amorphous InGaZnO4 with 6.9 OH per nm², surface O atom (bonded to Ga, Zn and In, and to In of the adsorbate; 2.0 Å below the adsorbate-free surface's top heavy atom) beside the adsorbed product of the step O-In(acac)2* + H2O → O-In(OH)(acac)* + Hacac (earlier: In(acac)3 binds at O-H and loses acac as Hacac), coverage 0.86 per nm²
functional: r²SCAN+rVV10
remark: one small patch, and a learned potential made the glass; the surface is metastable, as it has a lower form; the product may have lower forms
bond length O-Ga: 1.90 Å
bond length O-Zn: 1.91 Å
bond length O-In: 2.27 Å
bond length O-In (to the adsorbate): 2.26 Å

α-cristobalite SiO2(101) with 4.9 single silanols per nm², band of the O-C stretch of CH3 bonded to O (the 2nd highest in wavenumber of 3 such; one mode per cell) at the reacting site before the step O-Hf(OMe)3* + H2S → O-Hf(OMe)2(SH)* + MeOH (earlier: Hf(OMe)4 monomer binds at O-H and loses OMe as MeOH), 1.6 nm² cell
functional: rev-vdW-DF2
mean length of the stretching bonds: 1.422 Å

clean monoclinic HfO2(-111) surface, surface Hf atom (bonded to 6 O, and to N of the adsorbate; 0.8 Å below the adsorbate-free surface's top heavy atom) beside the adsorbed product of the step SiH(NMe2)3 → SiH(NMe2)2* + NMe2*, coverage 0.76 × 10¹⁴ cm⁻²
functional: r²SCAN ΔSCF on r²SCAN+rVV10 geometries
remark: its lab check passed, but had no case like this; the product may have lower forms; less sure for a transition metal in a compound
core-level Hf 4f7/2 binding-energy shift (relative to the substrate's own line): -0.23 eV
initial-state part of the Hf 4f7/2 shift (relative to the substrate's own line): -0.20 eV
final-state (screening) part of the Hf 4f7/2 shift (relative to the substrate's own line): -0.03 eV

adsorbed CCCH2CH2C(O)O on Ir(100)
functional: rev-vdW-DF2
shortest bond from adsorbate C to surface Ir: 2.00 Å
shortest bond from adsorbate O to surface Ir: 2.06 Å
longest C-C bond length within the adsorbate: 1.56 Å
C-O bond length within the adsorbate: 1.27 Å

bare hexagonal La2O3(0001), O atom (bonded to H and C, and to La of the surface; donating an H bond to O) of intact adsorbed iPrOH, coverage 0.83 per nm²
functional: r²SCAN ΔSCF on r²SCAN+rVV10 geometries
remark: its lab check passed, but had no case like this; the substrate's O line converged slowly
initial-state part of the O 1s shift (relative to the substrate's own line): 1.83 eV

isolated chromium adatom on Ru(0001) at full hydrogen coverage of the fcc hollows
functional: rev-vdW-DF2
remark: the same calculation in r2SCAN+rVV10 missed its lab check on metal adatoms
adsorption energy from the free atom (negative if bound): -2.450 eV

rutile stannic oxide, Rh replacing Sn (RhSn), charge 0, spin 1/2, about D2h symmetry, nucleus: Sn with 6 O at 2.06 to 2.07 Å, 3.7 Å from the atom with the most spin, mean of 4 alike
functional: r²SCAN on HSE06 geometries
remark: the isotropic part lacks core polarization
isotropic ¹¹⁹Sn hyperfine coupling a: 11.2 MHz
axial ¹¹⁹Sn hyperfine coupling b (A∥ = a + 2b): 0.35 MHz

hydroxylated α-Al2O3(0001), with 15.3 bridging OH per nm², adsorbed product of the step O-H* + O-BCl2* → (O)2BCl* + HCl (earlier: BCl3 binds at O-H and loses Cl as HCl), coverage 0.73 per nm²
functional: r²SCAN on r²SCAN+rVV10 geometries
remark: the product may have lower forms
shift of the vacuum level by the adsorbate (relative to the adsorbate-free surface): 0.86 eV

step CH3CH2OH* → CH3CHOH* + H* on hfac-precovered Rh(111) (1.3 hfac/nm²), 1.57 nm² cell, hfac: hexafluoroacetylacetonate
functional: RPBE//rev-vdW-DF2
remark: any barrier to entering the layer is left out
energy of the transition state relative to the gas-phase reactant: 0.64 eV

LuCu2 in Imma
functional: r²SCAN+SOC + Boltzmann transport
remark: the same calculation in r2SCAN missed its lab check
electron mean free path at 295 K, as ρλ over the phonon-limited resistivity (along a): 6.25 nm
electron mean free path at 295 K, as ρλ over the phonon-limited resistivity (along b): 6.60 nm
electron mean free path at 295 K, as ρλ over the phonon-limited resistivity (along c): 5.61 nm
current-weighted electron mean free path at 295 K (along a): 7.23 nm
current-weighted electron mean free path at 295 K (along b): 7.63 nm
current-weighted electron mean free path at 295 K (along c): 6.29 nm

the reaction C2H5* → CH3* + CH2* on Si/Ti-terminated C54-TiSi2(131) (axes a < b < c)
functional: RPBE//rev-vdW-DF2
activation barrier from the adsorbed reactant: 1.26 eV

a-Ga-Zn-O (cation ratio Ga:Zn = 1:2), O atom (bonded to 1 Ga and 3 Zn; 3.30 Å from the defect) at interstitial H (charge +1; as a hydroxyl; nearest metals Zn at 2.3 Å, Zn at 2.5 Å, Ga at 2.6 Å, Zn at 2.8 Å and Ga at 2.9 Å)
functional: r2SCAN
remark: not checked against measurements; a learned potential made the glass; includes a lasting rearrangement of the glass; without the cell's charged background, about 0.2 eV higher per unit of positive charge; with the core hole its sign may differ
initial-state O 1s binding-energy shift (relative to its element's mean in the defect-free film): 0.04 eV
initial-state O 1s binding-energy shift (relative to the same atom without the defect): -0.46 eV

a-In-Ga-O (cation ratio In:Ga = 3:1), O atom (bonded to 2 In and 1 Ga; 3.90 Å from the defect) at interstitial H (charge -1; as a hydroxyl; nearest metals In at 2.3 Å, In at 2.4 Å, In at 2.7 Å, In at 2.9 Å and In at 2.9 Å)
functional: r2SCAN
remark: such values missed their lab check; a learned potential made the glass; metals trap two of the electrons, and in HSE06 such forms are almost never as stable as charge +1
quadrupole coupling C_Q of ¹⁷O: 4.53 MHz
field-gradient asymmetry η: 0.83

silicon-rich a-SiN:H ([H] = 13 at.%, cell composition Si52N56H16), reaction Si-N + HCl → Si-Cl + H-N of one molecule with one Si-N bond, at one 1.73 Å bond picked as typical, with the attacked Si bonded to 1 H, 2 N and 1 Si, and the leaving N to 3 Si at angles of 108° and 127° to the bond
functional: rev-vdW-DF2 on r²SCAN+rVV10 geometries
remark: barely checked against measurements; the glass is a bond-switching model; probably about 0.2 eV too low, to judge by coupled cluster on molecules; the highest of 2 saddles; the attacked bond doesn't fully break; a higher saddle may lie on the way
transition-state energy (relative to the free gas and the empty glass): 1.21 eV
activation barrier (from the molecule's lowest state beside the bond): 1.64 eV

tantalum mononitride in P-6m2, Os replacing N (OsN)
functional: RPBE on r²SCAN geometries
remark: not checked against measurements; may not be converged with the cell's size
solution energy (against bulk Os and N2): 10.87 eV

free-standing (100) slab of polar orthorhombic (Pca21) Hf0.5Zr0.5O2 with 3 cation layers, [001] polar axis, Hf and Zr on alternating atomic planes, pristine surfaces
functional: one-shot HSE06 on r²SCAN+rVV10 orbitals and geometries
remark: not checked against measurements; it may have no barrier to the lower form; only metastable; the k-mesh can miss a band edge
electron affinity (from the bulk band edge, polarization's positive face): 2.73 eV
electron affinity (from the bulk band edge, polarization's negative face): 2.86 eV

N_O defect near the interface between amorphous HfO2 and the amorphous InGaZn4O7 beneath it, 0.2 Å deep in the a-InGaZn4O7 layer measured from interface 2, bonded to 2 Hf and 1 Zn
functional: HSE06
remark: one site in one model; this method missed its lab check
isotropic N-14 hyperfine coupling of the atom with the most spin (charge state +4): 35.6 MHz

tellurium-doped P6₃mc InN with 2.78% substitution on the nitrogen sublattice (8.9×10²⁰ dopant atoms/cm³), neutral dopants in a periodic supercell, undoped r2SCAN lattice parameters
functional: r2SCAN
remark: the same calculation in HSE06 missed its lab check
change from spin-orbit coupling in the optical effective mass (undoped host with as many electrons in rigid bands): 0.0 %

H2(ads) → 2 H(ads) on Si-terminated tetragonal WSi2(112), O precoverage 12.1 nm⁻², lateral cell area: 1.24 nm²
functional: r²SCAN+rVV10//rev-vdW-DF2
remark: the same calculation in rev-vdW-DF2 missed its lab check on clean surfaces' barriers; the surface itself rearranges; the barrier may be too high, as the path starts above the reactants' lowest state; the layer rearranges into a higher form than its reference, and a lower one may exist; may include a further rebuilding of the surface
activation barrier from the adsorbed reactant: 0.72 eV

bare AlN(10-10) surface, reaction Ti(NMe2)4 → Ti(NMe2)3* + NMe2* (dissociative adsorption), lateral cell area of 0.93 nm²
functional: RPBE//r²SCAN+rVV10
remark: r2SCAN+rVV10 missed its lab check on barriers; a lower path may exist; crowded by its periodic images
activation barrier (from the adsorbed state): 1.15 eV
transition-state energy (relative to the separated reactants): -0.32 eV
reverse barrier: 1.19 eV

monoclinic zirconium oxide in P21/c, Ti–vacancy complex (TiZr–VO), charge -1, spin 1/2, on the O site with 3 Zr at a mean 2.09 Å, about C1 symmetry, nucleus: O with 2 Zr at 2.03 to 2.05 Å and 1 Ti at 2.06 Å, 2.06 Å from the atom with the most spin
functional: r²SCAN on HSE06 geometries
remark: in a test radical the isotropic part was over 25% off the all-electron value
isotropic ¹⁷O hyperfine coupling a: 4.76 MHz
axial ¹⁷O hyperfine coupling b (A∥ = a + 2b): -1.72 MHz

ligand exchange Mo(N(CH3)2)4 + Si2H6 → MoH(N(CH3)2)3 + CH3N(CH3)SiH2SiH3 in the gas phase
functional: ωB97M-V//ωB97X-D3(BJ)
remark: not checked against measurements; the saddle lies below the separated products
activation enthalpy at 298 K (from separated reactants, singlet path): 15.6 kJ/mol

bare GaN(10-10) surface, band of the antisymmetric C-H stretch of CH3 bonded to Si (the 3rd highest in wavenumber of 3 such; 2 modes per cell) at the reacting site after the step SiMe3(NMe2) → SiMe3* + NMe2*, A_cell = 1.0 nm²
functional: PBEsol
remark: the product may have lower forms
mean length of the stretching bonds: 1.109 Å

pristine Ni(111), ordered monolayer of the thiol C6H6S (R-SH → RS* + ½ H2, R = phenyl), 1-molecule cell, 3.21 molecules/nm²
functional: BEEF-vdW on rev-vdW-DF2 geometries
remark: not checked against measurements
work function of the uncoated surface: 5.28 eV